First-principles data

cubic boron monoarsenide, Ruᵢ defect | HSE06 (remark: a lower state may be missing; this method missed its lab check) | q_max (stable charge states) 1 e | minimum stable charge state -1 e
pristine TiN(100) against an amorphous SiO₂ surface carrying 4.1 OH groups per nm², initial uptake of tetrakis(dimethylamido)molybdenum after the inhibitor (dimethylamino)trimethylsilane (100 Pa; a full layer wherever it stays), under 10 Pa of precursor | transition-state theory on rev-vdW-DF2//r²SCAN+rVV10 (no better than guessing on published processes) (remark: this method missed its lab check on sticking probabilities; first steps on ideal surfaces, not a film's selectivity; one patch of a glass that a learned potential made; the slab has a lower form; this approach missed its lab check on selectivity; uptake on SiO2 is rough; uptake on TiN(100) may be too high) | log10 of the uptake rate ratio, TiN(100) versus SiO₂, 150 °C 37.4 | log10 of the uptake rate ratio, TiN(100) versus SiO₂, 250 °C 31.9
Se–Se pair (neutral atoms, isolated), head-on impact, CM-frame energies, lowest electronic state obtained | scalar-relativistic ωB97M-V (remark: not checked against measurements) | r_min at 1000 eV 0.609 Å | r_min at 3000 eV 0.4232 Å
scission of the Si-N bond of Si(NH₂)₂F-NHSiH₃ (a Si3N4 model cluster) by HF₂⁻ in aqueous solution, associative pathway, second alternative to the lowest one located, 4 additional explicit waters, etchant concentration 1 mol/L | LC-ωPBE-D3(BJ)/SMD//B3LYP-D4 (remark: this method missed its lab check; ωB97M-V's Si-N barriers are far below those from measured etch rates) | effective activation Gibbs energy at 25 °C (maximum rise above the lowest preceding minimum, reactants included) 52.2 kJ mol⁻¹
gas-phase dissociative ionization e⁻ + MgMe(NH2) → MgMe⁺ + NH2 + 2 e⁻ | r²SCAN-D4//ωB97X-D3(BJ) (remark: not checked against measurements) | thermodynamic threshold energy at 0 K 10.09 eV
oxygen vacancy (V_O) in amorphous indium gallium zinc oxide with In:Ga:Zn = 1:3:2, per-site values, averaged | HSE06 (relaxed in HSE06) (remark: a learned potential made the glass; probably too shallow; leaves out levels buried in the valence band, so may be too shallow) | occupied Kohn–Sham defect level relative to the CBM, q = 0 -1.89 eV
aqueous oxidation of the Si-Si bond of Si(BH3⁻)(SiH3)(OH)-SiH3 (a cluster model of silicon with boron) by H2O2, etchant conc. 1 M, single-step oxidation, 3 added explicit H₂O | LC-ωPBE-D3(BJ)/SMD//B3LYP-D4 (remark: this method missed its lab check) | effective activation Gibbs energy at 25 °C (maximum rise above the lowest preceding minimum, reactants included) 155.0 kJ mol⁻¹ | common logarithm of the transition-state theory (TST) rate per bond per second in 1 molar etchant at 25 °C -14.4
the reaction cyclo[C(CHCH3)CHCHCHCHCH]* + O* → cyclo[C(CHCH2)CHCHCHCHCH]* + OH* on Ru(0001) | harmonic transition-state theory on r²SCAN+rVV10//rev-vdW-DF2 (remark: the same calculation in rev-vdW-DF2 missed its lab check on barriers) | log10 of the forward rate constant in s⁻¹ at 200 °C, per site at unit coverages -3.5 | log10 of the forward rate constant in s⁻¹ at 300 °C, per site at unit coverages -0.7 | log10 of the forward rate constant in s⁻¹ at 400 °C, per site at unit coverages 1.2 | log10 k_b (s⁻¹ per site, unit coverages) at 300 °C 1.8
monoclinic hafnium dioxide [P2₁/c], Nᵢ–Hᵢ pair, charge -1, spin 1/2, about C1 symmetry, nucleus: O with 1 N at 2.06 Å, 3 Hf at 2.09 to 2.15 Å and 1 H at 2.26 Å, 2.06 Å from the atom with the most spin | r²SCAN on HSE06 geometries (remark: this charge is never the stable one; in a test radical the isotropic part was over 25% off the all-electron value) | isotropic hyperfine parameter a for ¹⁷O -72.2 MHz | A_dip(¹⁷O) (A∥ = A_iso + 2A_dip) -56.9 MHz
elemental silicon, Sn(Si)–C(Si) pair, energetically preferred configuration in each charge state | r2SCAN | relaxation volume in charge state 0 -12.2 Å3 | dE_f/dε for biaxial strain in the (001) plane, tension positive, q = 0 93 meV/% | strain derivative of the defect formation energy for uniaxial stress along [110] (tensile strain positive), charge state 0, minimum over defect orientations 37 meV/% | strain derivative of the defect formation energy for uniaxial stress along [110] (tensile strain positive), charge state 0, maximum over defect orientations 51 meV/%
SrTiO₃ in the perovskite structure with 1 In and 1 F substituting for Ti and O, respectively, per 8 f.u., lowest-energy configuration found, zero stress, space group P1, pseudocubic axes with a ≤ b ≤ c | PBEsol on r²SCAN+rVV10 geometries (remark: not checked against measurements) | mean Sr Born charge Z* parallel to a 2.52 e | ⟨Z*_bb⟩ of Sr 2.53 e | avg. Sr Born effective charge (BEC, cc component) 2.56 e | mean Ti Born charge Z* parallel to a 6.54 e | ⟨Z*_bb⟩ of Ti 6.63 e | avg. Ti Born effective charge (BEC, cc component) 6.14 e
SiCl₂F₂* decomposition to SiClF₂* + Cl* on the Si termination of C49-TiSi₂(021) in the a < c < b cell setting | RPBE//rev-vdW-DF2 (remark: the saddle is mainly another motion than the bond's breaking) | transition-state energy referenced to the vapor-phase reactant 0.98 eV
ethylenediamine-assisted hydrolysis of the Si–O bond in Si(OSiH₃)F₂-OSiH₃ (SiO₂ cluster model) in aqueous solution, 3 additional explicit H₂O, etchant at 1 mol L⁻¹, associative reaction path | r²SCAN-D4/SMD//B3LYP-D4 (remark: this method missed its lab check; in ωB97M-V/SMD it lies below a neighboring minimum, so is no barrier from that side) | ΔG(TS3, H transfer) vs. separated reactants at 25 °C -30.3 kJ mol⁻¹
cubic Mo₃Al [Pm3̄n], random distribution of molybdenum vacancies, defect-to-lattice-site ratio 12.0:100, corresponding to 16% of the molybdenum positions | PBEsol | root mean square deviation (RMSD) of atomic positions from the lattice sites 0.12 Å | largest principal strain against the perfect crystal at equal volume (in any cell, uncertain by up to 2 points) 0.7 %
β-trisilicon tetranitride, Hᵢ–C(Si) pair, total magnetic moment 0 μB for q = +1 and 1 μB for q = 0 | r2SCAN (remark: one charge is never the lowest (negative U); such energies were too low in their lab check) | vertical PL energy, conduction band electron captured by the defect at q = +1 1.72 eV | vertical excitation energy from the defect level to the CBM, initial charge state 0 3.90 eV | vertical photoluminescence energy for hole capture at charge 0 1.09 eV | Franck-Condon photoionization energy for hole release from charge +1 3.27 eV
the reaction Al(C2H5)* + H* → Al* + C2H6* on Al-terminated RuAl(100) | r²SCAN+rVV10//rev-vdW-DF2 (remark: this method puts whole depositions too far uphill) | ΔE of reaction with adsorbates at infinite separation -0.34 eV
cubic titanium(III) nitride [Fm3̄m], Ti-site Hf at the energy barrier top for 1/2[11̄0] shear on (110) | PBEsol on r²SCAN geometries (remark: not checked against measurements) | segregation energy at the site closest to the fault plane (negative = bound) 0.062 eV | E_seg at the most stable site near the fault, negative for binding 0.026 eV
gas-phase reaction SiMe2(OMe)2 + HF → SiMe2F(OMe) + MeOH | transition-state theory on CCSD(T)//PBE0-D3(BJ) (remark: not checked against measurements; the barrier from the reactants' complex may be much higher) | log10 k_eff (s⁻¹) per molecule at 100 Pa co-reactant pressure and 200 °C -4.9 | log10 k_eff (s⁻¹) per molecule at 100 Pa co-reactant pressure and 300 °C -3.6 | log10 k_eff (s⁻¹) per molecule at 100 Pa co-reactant pressure and 400 °C -2.7
gas-phase reaction SiMe2(NMe2)2 + HF → SiMe2F(NMe2) + HNMe2 | ωB97M(2)//PBE0-D3(BJ) (remark: not checked against measurements) | molar enthalpy of reaction, Δ_rH_m, at 298 K -92.3 kJ mol⁻¹
Si0.5Ge0.5(100)-(2×1), with one H on each dimer atom, C atom (in C7H7O; bonded to 3 C) of reacted benzaldehyde (turned into C7H7O (with H from the slab, on Si)), coverage 0.82 per nm² | r²SCAN on r²SCAN+rVV10 geometries (remark: one random arrangement of the alloy; other products may be lower) | Bader atomic charge q(C) in the electronic ground state -0.04 e | Bader charge of C with the core hole (hole charge included) -1.23 e | screening electrons gained by the adsorbate with the core hole (Bader count, which overstates charge transfer) 0.11
rhombohedral IGZO [R3m], Li(In) defect | r2SCAN (remark: this charge state isn't settled) | QTAIM charge of the Li atom with the defect in the +1 charge state 0.89 e | QTAIM charge of the Li atom with the defect in the -2 charge state 0.91 e
cubic carbon [Fd3̄m], under uniaxial tension along [100], all other stress components relaxed | HSE06 on r²SCAN geometries (remark: the same calculation in r2SCAN missed its lab check) | theoretical tensile strength (estimated at the strain of the r2SCAN stress peak) 227.7 GPa
cubic yttrium(III) oxide [Ia3̄], V(Y) defect, charge +1, spin 1, on the Y site with 6 O at a mean 2.28 Å, about C1 symmetry, nucleus: Y with 6 O at 2.23 to 2.32 Å, 2.28 Å from the atom with the most spin | HSE06 (remark: the state is in doubt) | spin density integrated over the atom's Voronoi cell -0.003 electrons | s-projected spin magnetization within the atom's PAW sphere -0.001 electrons | spin-up minus spin-down p occupation in the atom's PAW sphere -0.001 electrons | N_d↑ − N_d↓ in the atom's PAW sphere -0.004 electrons | f-orbital spin population in the atom's PAW sphere 0.001 electrons
gaseous SiF2(NH3), name: amminedifluorosilicon | r²SCAN-D4//ωB97X-D3(BJ) (remark: not checked against measurements; the ion is at best metastable; a dipole-bound anion wouldn't show in this basis) | EA_ad (anion is a loosely bound fragment complex) 0.04 eV